DFT results

Compound, Symmetry, Functional, Calculated E_g [eV]
niobium oxide dibromide (NbOBr2), No. 2, HSE06+D3(BJ), 1.77
BeSiP2, I-42d, PBEsol+D3(BJ)-ATM, 0.95